Calculated properties

crystal; space group; system; theory; remark; result
IrNdCl; R-3m, no. 166; -; rev-vdW-DF2; -; E_form -1.46 eV/atom
YHgIn; P63mc; -; DFT-r2SCAN; -; "calculated density 9.02 g/cm^3; energy above the lowest-energy combination of other phases -66 meV per atom; cohesive energy of the solid 2.94 eV/atom; density of states at the Fermi energy 0.14 per eV per atom"
(11-2) MnAsS3 surface; C2/m, no. 12; -; r²SCAN+rVV10; perhaps lowered by a distortion; E_surf 0.47 J/m^2
C15 Ir2Lu; -; -; DFT-r2SCAN; -; magnetic moment per atom 0.00 μB per atom
(210) AuBe5-type Ni5Zr surface; -; -; DFT-r2SCAN; -; E_surf 2.51 J/m^2
Pr2Pa2O7; Fd-3m; -; DFT-r2SCAN; -; "calculated density 8.43 g/cm^3; energy above the lowest-energy combination of other phases 4 meV per atom"
MnZnGeO4; Pnma, no. 62; -; r²SCANh; -; E_form -1.86 eV/atom
higher manganese silicide Mn4Si7; -; helium interstitial (He_i); DFT-r2SCAN; -; "binding energy (BE) of one additional He atom -3.88 eV; V(host + one He atom) − V(host) 8.7 Å³; ΔM_tot of the cell on adding one He atom 0.00 μB"